Simulation summary

With r²SCAN+rVV10, we obtain for SmOBr (samarium oxybromide) (P4/nmm, No. 129) a shear modulus of 29 GPa and a Young's modulus of 70 GPa. Calculations on ScAg3 (I4/mmm) with DFT (r2SCAN) yield a shear modulus of 38 GPa and a Young's modulus of 101 GPa. With DFT (r2SCAN), we obtain for InNb₅Zr₂ (P4/mmm, No. 123) a shear modulus of 17 GPa and a Young's modulus of 50 GPa. With r²SCAN+rVV10, we obtain for ClK₂NaSe₂Te (Amm2, No. 38) a shear modulus of 8 GPa and a Young's modulus of 22 GPa. Calculations on Li2VO3 (C2/m) with r²SCAN+U yield a shear modulus of 81 GPa and a Young's modulus of 198 GPa. With DFT (r2SCAN), we obtain for MgCu6Zn5 (C2/m) a shear modulus of 43 GPa and a Young's modulus of 115 GPa. With DFT (r2SCAN), we obtain for Ta2Zn3Al14Si (P4/mmm) a shear modulus of 53 GPa and a Young's modulus of 137 GPa. Calculations on Ba3WO6 (C2/c) with r²SCAN+U yield a shear modulus of 37 GPa and a Young's modulus of 97 GPa.